DFT results

| crystal | system | functional | remark | result |
|---|---|---|---|---|
| clean germanium (001) surface with a 2×1 reconstruction | reaction BH3(g) → BH2* + H* (dissociative adsorption; BH2 goes to the B atom and H to the Ge atom) at the two atoms of one dimer (bare Ge and bare B), 2.56 nm² surface cell | r2SCAN+rVV10 | this method missed its lab check on barriers; a higher saddle may lie on the way; a lower path may exist; the saddle covers only a later part of the step | forward reaction barrier from the adsorbed state 0.56 eV; E_TS relative to separated reactants -1.49 eV; reverse reaction barrier 0.13 eV |
| RuAl(110) with 4.0 Cl per nm² on its terrace | etch step *AlCl + *Cl → AlCl2(g) (the Al is an adatom, and takes Cl from the terrace), 1.00 nm² surface cell | r2SCAN+rVV10 | not checked against measurements; r2SCAN+rVV10's magnetism here may be an artefact | E_act 0.39 eV; E_TS − E_products(ads) 0.13 eV |
| bare monoclinic HfO2(-111) | etch step *HfF + HF(g) → *HfF-F + H (on 1 O) (HF splitting its H-F bond; once the site has reacted with 1 HF), 1.31 nm² cell | ωB97M-V//r2SCAN+rVV10 | not checked against measurements; a higher saddle may lie on the way; the saddle covers only a later part of the step | activation barrier from the start of the path 0.05 eV; transition state energy with respect to the separated reactants -1.40 eV |
| methylated amorphous SiO2 (a model of SiOCH), with 2.8 Si-CH3 and 1.4 OH per nm², carrying the product of C-H* + RuO4 → C-(RuO4·H)* | reaction RuO2(OH)(μ-O)* + H2 → RuHO2(μ-O)* + H2O, 1.45 nm² cell | optB88-vdW//r2SCAN+rVV10 | not checked against measurements; one patch of a glass that a learned potential made; the slab may have a lower form | transition-state energy relative to the adsorbed state 1.44 eV; E_TS relative to the separated reactants 1.36 eV; E(separated products) − E(separated reactants) 0.11 eV |
| otherwise H-covered 4H-SiC(0001) with bilayer steps | reaction BH2* → BH* + H* (decomposition of an adsorbed fragment; the group's H moves to a surface C atom that is two bonds from its site) at two neighbouring atoms of a step's edge (C-BH2 and bare C), 2.62 nm² cell | ωB97M-V//r2SCAN+rVV10 | r2SCAN+rVV10 missed its lab check on barriers | E_act 1.17 eV |
| NH2/OH/NH-terminated amorphous Si2N2O (1.7, 3.4 and 3.4 groups/nm², respectively) | reaction SiCl4 → SiCl3* + Cl*, 1.18 nm² supercell | HSE06-D3(BJ)//r2SCAN+rVV10 | r2SCAN+rVV10 missed its lab check on barriers; its edge-sharing tetrahedra may be unusually reactive; one patch of a glass that a learned potential made; the slab has a lower form | transition-state energy relative to the adsorbed state 0.67 eV; E_TS relative to the separated reactants 0.11 eV |
| β-phase Si3N4 (0001) surface functionalized with NH2 at 6.0 groups/nm² and NH at 6.0 groups/nm² | etch step (*N)ZrF3 + HF(g) → *NH + ZrF4(g) (HF breaking the last Zr-N back bond; once the site has reacted with 2 HF; Zr in place of the reacting Si atom; the site also has a dative bond to *NH2), 1.50 nm² surface cell | HSE06-D3(BJ)//r2SCAN+rVV10 | r2SCAN+rVV10 missed its lab check on barriers; a lower adsorbed state, with the proton already passed, may exist | ΔE‡ relative to the adsorbed reactants 1.04 eV |
| otherwise Cl-covered Si(001)-2×1 | reaction H* + H* → H2(g) (recombinative desorption) at the two atoms of one dimer (Ge-H and Ge-H), 2.36 nm² cell | ωB97M-V//r2SCAN+rVV10 | r2SCAN+rVV10 missed its lab check on barriers | E_act 2.59 eV; barrier for the back reaction of the adsorbed products 1.06 eV |
| otherwise H-saturated Ge(001)(2×1) | reaction SiH2Cl* + H* → SiH2* + HCl(g) (elimination from an adsorbed fragment; the group's Cl leaves with the other site's H) at neighbouring atoms of two dimers in one row (Ge-SiH2Cl and Ge-H), 2.56 nm² surface cell | HSE06-D3(BJ)//r2SCAN+rVV10 | not checked against measurements | E_a (relative to the path's starting point) 2.63 eV |
| Si(110), with one H on each top Si atom | reaction Si-H* + SiMe3(NMe2) → Si-NMe2* + SiHMe3 (SiMe3(NMe2) = (dimethylamino)trimethylsilane), 1.25 nm² cell | rev-vdW-DF2//r2SCAN+rVV10 | r2SCAN+rVV10 missed its lab check on barriers | transition-state energy relative to the adsorbed state 2.20 eV; E_TS relative to the separated reactants 1.76 eV |
| TiN(111) + 1 ML O (next-layer N sites) + 1/3 ML H (on O) | reaction O-H* + WF6 → O-WF5* + HF, 0.93 nm² supercell | optB88-vdW//r2SCAN+rVV10 | r2SCAN+rVV10 missed its lab check on barriers; crowded by its periodic images; the adsorbed molecule is an ion | transition-state energy relative to the adsorbed state 0.75 eV |
| clean (0001) facet of Ru | reaction Hf(NO3)4 → HfN4O12* (with its ring open) at a full inhibitor layer of acetic acid (bound by AcOH → C2H3O2* + ½ H2; 7.6 per nm²), 1.57 nm² supercell | rev-vdW-DF2//r2SCAN+rVV10 | not checked against measurements; an inhibitor lifts off the surface, over an unknown barrier; includes a rearrangement of the surface; the adsorbed precursor is ionized, so this holds only at about one per cell; the inhibitors move aside, over an unknown barrier | transition-state energy relative to the adsorbed state 0.65 eV |
| otherwise H-terminated Ge(001)-(2×1) with one P atom as the dimer partner of the first atom | reaction Cl* + H* → HCl(g) (recombinative desorption) at neighbouring atoms of two dimers in one row (Ge-Cl and Ge-H), P without H, 2.56 nm² supercell | RPBE//r2SCAN+rVV10 | r2SCAN+rVV10 missed its lab check on barriers; no saddle was found | E_act 1.54 eV |
| Si42C10O64 model of amorphous silicon oxycarbide containing 9 at.% carbon and no hydrogen | reaction Si-O + HCl → Si-Cl + H-O of one molecule with one Si-O bond, at the bond site of the lowest-energy saddle point identified | rev-vdW-DF2 on r2SCAN+rVV10 geometries | barely checked against measurements; the glass is a bond-switching model; probably about 0.2 eV too low, to judge by coupled cluster on molecules | activation energy relative to the molecule's lowest-energy state next to the bond 0.62 eV |
| amorphous GeS2 | reaction Ge-S + HF → Ge-F + H-S of one molecule with one Ge-S bond, at the bond with the lowest transition state found | r2SCAN+rVV10 | barely checked against measurements; a learned potential made the glass; probably about 0.2 eV too low, to judge by coupled cluster on molecules; the molecule may have easier ways to react; a higher saddle may lie on the way | activation energy relative to the molecule's lowest-energy state next to the bond 0.18 eV |
| clean (110) facet of Mo | reaction SiMe2(nOct)(NMe2) → C12H28NSi* + H* (by C-H scission; SiMe2(nOct)(NMe2) = (dimethylamino)dimethyl(octyl)silane), 1.54 nm² supercell | r2SCAN+rVV10 | this method missed its lab check on barriers; crowded by its periodic images | transition-state energy relative to the adsorbed state 0.48 eV; E_TS relative to the separated reactants -1.66 eV |